Simulation summary

[r2SCAN meta-GGA] F5OSn2 [C2/m, #12], evaluated at temperature T = 300 K: lattice component of thermal conductivity (κl) = 1.3 W/m-K, monoisotopic lattice thermal conductivity = 1.3 W/m-K, lattice thermal conductivity κL for 100 nm grains = 1.2 W/m-K, lattice contribution to the thermal diffusivity = 0.55 mm²/s, ρc_v = 2.41 MJ/(m³ K), heat-capacity-weighted anharmonic phonon linewidth as a percentage of frequency = 4.1
[r2SCAN meta-GGA] InAlP2 [I-42d], at 600 K: frequency ω at which the normalized cumulative κL reaches 50% = 41 cm-1, frequency ω at which the normalized cumulative κL reaches 90% = 97 cm-1
[r2SCAN meta-GGA] Al4C6Zr3 [R-3m, #166], evaluated at temperature T = 600 K: median velocity of phonons carrying heat along the best-conducting direction = 2.9 km/s, median heat-carrier lifetime in the most thermally conductive direction = 3.7 ps
[r2SCAN+U and HSE06] cobaltomenite (CoSeO3·2H2O): highest LO frequency of the IR-active modes = 3577 cm-1
[HSE06+SOC] Bi2Se3 [P21/m], holes: S at carrier concentration 1e+18 cm⁻³ and T = 300 K = 611 μV/K, S at carrier concentration 1e+19 cm⁻³ and T = 300 K = 413 μV/K, S at carrier concentration 1e+20 cm⁻³ and T = 300 K = 218 μV/K, S at carrier concentration 1e+21 cm⁻³ and T = 300 K = 52 μV/K
[r2SCAN meta-GGA] BPrS3 [Pna2_1, #33], evaluated at temperature T = 600 K: wavenumber below which modes carry 50% of the heat in a polycrystal with 100 nm grains = 44 cm-1, wavenumber below which modes carry 90% of the heat in a polycrystal with 100 nm grains = 118 cm-1
[r2SCAN+U] CrO6PtSb [P4_2nm, #102], evaluated at temperature T = 600 K: wavenumber below which modes carry 50% of the heat in a polycrystal with 100 nm grains = 109 cm-1, wavenumber below which modes carry 90% of the heat in a polycrystal with 100 nm grains = 231 cm-1
[r2SCAN meta-GGA] CsN7P4 [Pnma, #62]: mean on-site interatomic force constant (IFC) for Cs = 75 N/m, mean on-site interatomic force constant (IFC) for P = 773 N/m, mean on-site interatomic force constant (IFC) for N = 469 N/m